DFT results

At the r2SCAN level, a V_N–H complex near the SiO2/polar GaN interface (5.9 Å into the GaN from its (000-1) nitrogen-face interface with SiO2 (interface 2)) (remark: one site in one model; a metastable level in HSE06; the passivant doesn't stay bonded at the defect; an unsure charge correction; its depth differs with its charge; the same calculation in HSE06 missed its lab check) shows a Fermi level position above the GaN VBM where the stable charge state changes between +4 and +3 of 0.15 eV. At the HSE06 level, zinc on the gallium site near the Al2O3/GaN(0001) interface (3.4 Å into the GaN from its (0001) gallium-face interface with Al2O3 (interface 1)) (remark: one site in one model; this method missed its lab check) shows a Fermi level position above the GaN VBM where the stable charge state changes between 0 and -1 of 0.35 eV. At the TASK level, a dangling bond on an N atom bonded to two Si, near Si3N4/polar-GaN interfaces (GaN(0001)/a-Si3N4, Ga face, interface 1, distance 2.7 Å into a-Si3N4) (remark: one site in one model; one charge is only metastable; the glass itself may hold the carrier; the carrier is trapped on other atoms nearby; the same calculation in HSE06 missed its lab check) shows a Fermi level position above the GaN VBM where the stable charge state changes between +1 and 0 of 0.18 eV.